Simulation summary

1. Ga2S2Se [Cc], -3% biaxial strain parallel to (001): Hartree-Fock average volume per atom 24.4 Å^3/atom
2. Ga3YZn [I4mm]: r²SCAN average volume per atom 18.5 Å^3/atom
3. F6He2SrTi [Fm-3m]: GGA-PBEsol (remark: doubtful) effective mass of electrons 4.65 m0
4. FrCsAgInCl6 [F-43m]: WC (remark: doubtful: it includes the strain energy of another functional's geometry) mixing energy relative to Fr2AgInCl6 and Cs2AgInCl6 in the Fm-3m structure 0.151 meV atom⁻¹
5. La2O3 [R-3c]: PET-OMAD-S (machine-learned potential) Debye temperature from elastic constants 260.1 K; vs experiment: La2O3 (P-3m1): Debye temperature 433 K
6. O9Sr3W2 [R-3m]: MACE-MPA-0+D3(BJ) (machine-learned potential) Voigt–Reuss–Hill shear modulus 66.25 GPa, Hill-averaged Young's modulus 168.6 GPa, elastic stiffness coefficient c11 241.1 GPa, elastic stiffness coefficient c12 82.99 GPa, elastic stiffness coefficient c13 73.07 GPa, elastic stiffness coefficient c33 182.0 GPa
7. Cu2Te2Se [C2/m], on the lattice of Ag2Te2Se: GGA-PBEsol average nearest-neighbor distance 2.707 Å, average of the 6 shortest interatomic distances from the Cu site 2.756 Å
8. ZnSiN2 [R3m]: PET-OMAD-S+D3(BJ) (machine-learned potential) (remark: without LO-TO splitting) highest phonon wavenumber at q = 0 (without LO–TO splitting) 1023 cm⁻¹
9. Au2GeSSe2 [Imm2]: optB88-vdW (remark: doubtful: it includes the strain energy of another functional's geometry) formation enthalpy -0.02 eV atom⁻¹
10. F6NO2Ru [Cmmm], pressure: 6 GPa: SevenNet-0+D3(BJ) (machine-learned potential) lowest zone-centre optic mode frequency (negative when imaginary) -77.82 cm⁻¹
11. Ta5V [P4/mmm], +3% [110] uniaxial strain: HISS calculated electronic band gap 0.00 eV
12. CoP2RuSc [I-4m2]: AM05 calculated electronic band gap 0.00 eV
13. Mg6SSe5 [C2/m]: LDA (remark: doubtful) orientationally averaged effective hole mass (harmonic average) 0.367 m0
14. MgZrAuZn [F-43m]: WC formation enthalpy -0.45 eV atom⁻¹
15. AlB2P2Sb [P3m1]: HSE calculated electronic band gap 1.02 eV
16. AgPdSn2 [P4/mmm]: RPA@r2SCAN formation enthalpy -0.13 eV atom⁻¹